rev-vdW-DF2 gives the band of the symmetric Si-C stretch of CH3 bonded to Si (mixed with the motion of the slab's own bonds; symmetric Si-O stretch of O bonded to two Si; one mode per cell) at the reacting site after the step O-H* + SiMe3(NMe2) → O-SiMe2(NMe2)* + CH4 on amorphous SiO2 with a surface OH density of 4.1 nm⁻² (cell area 1.5 nm²) (remark: not checked against measurements; one small patch, and a learned potential made the glass; the product may have lower forms; less sure, as it couples to atoms that were held) an IIR per cell (E ⊥ surface) of 10 km/mol.